Calculated properties

| formula | symmetry | system | method | remark | result |
|---|---|---|---|---|---|
| Sr2GaSiP | P2_1/m | self-trapped hole (STH) | r²SCAN+rVV10 | no self-trapped carrier was found | energy gain upon self-trapping 0.00 eV |
| orthorhombic lanthanum yttrium oxide | - | self-trapped hole (STH) | r2SCAN | - | energy gain upon self-trapping 0.43 eV; trap level above the valence band edge 1.52 eV; strain energy of the distorted lattice 1.02 eV; hopping energy barrier E_hop 0.13 eV |
| olivine-type Mg2GeS4 | - | electron self-trapping | r2SCAN | - | energy gain upon self-trapping 0.16 eV; depth of the level below the bottom of the conduction band 0.94 eV; strain energy of the distorted lattice 0.78 eV; hopping energy barrier E_hop 0.16 eV |
| Sr6ZrO8 | Fm-3m | electron self-trapping | r2SCAN | no self-trapped carrier was found | energy gain upon self-trapping 0.00 eV |
| tungsten(VI) oxide (WO3) | P2_1/c | self-trapped hole (STH) | r2SCAN | - | energy gain upon self-trapping 0.39 eV; trap level above the valence band edge 1.19 eV; strain energy of the distorted lattice 0.80 eV; hopping energy barrier E_hop 0.08 eV |
| Bi2Se2S | Pnma | electron self-trapping | r²SCAN+rVV10 | no self-trapped carrier was found | energy gain upon self-trapping 0.00 eV |
| CaGe2O5 | Pbam | electron self-trapping | r2SCAN | no self-trapped carrier was found | energy gain upon self-trapping 0.00 eV |
| Sr3Ga3SbSi2O14 | P321 | self-trapped electron | r2SCAN | - | energy gain upon self-trapping 0.32 eV; depth of the level below the bottom of the conduction band 1.92 eV; strain energy of the distorted lattice 1.60 eV; hopping energy barrier E_hop 0.32 eV |